Computed values

When cubic NiZn3 (Pm-3m) is calculated with DFT (r2SCAN), the shear modulus is 44 GPa and the Young's modulus is 120 GPa. We ran DFT (r2SCAN) on tetragonal Nb3As (P42/n) and found that its shear modulus is 68 GPa and its Young's modulus is 181 GPa. We ran DFT (r2SCAN) on trigonal Fe6ScGa2Ir3O18 (P-31m) and found that its shear modulus is 66 GPa and its Young's modulus is 179 GPa. When trigonal K2LaTi2OsO9 (P-3m1) is calculated with r2SCAN+U, the shear modulus is 113 GPa and the Young's modulus is 284 GPa. We ran DFT (r2SCAN) on monoclinic NbVAs2 (P21/m) and found that its shear modulus is 82 GPa and its Young's modulus is 201 GPa. We ran DFT (r2SCAN) on hexagonal ScBeCF (P63mc) and found that its shear modulus is 99 GPa and its Young's modulus is 239 GPa. We ran DFT (r2SCAN) on hexagonal Y2ScZrO5N (P-6m2) and found that its shear modulus is 77 GPa and its Young's modulus is 200 GPa. We ran DFT (r2SCAN) on monoclinic BiPtRhIrO6 (C2) and found that its shear modulus is 46 GPa and its Young's modulus is 123 GPa. When tetragonal Ag2CuVTe4 (P-42m) is calculated with r2SCAN+rVV10, the shear modulus is 12 GPa and the Young's modulus is 30 GPa. When TaCo3 (P63/mmc) is calculated with DFT (r2SCAN), the shear modulus is 71 GPa and the Young's modulus is 194 GPa. When tetragonal Mn2FeS3 (P4/nmm) is calculated with DFT (PBEsol), the shear modulus is 34 GPa and the Young's modulus is 81 GPa. When BaMo2O4 (Fd-3m) is calculated with r2SCAN+U, the shear modulus is 24 GPa and the Young's modulus is 67 GPa.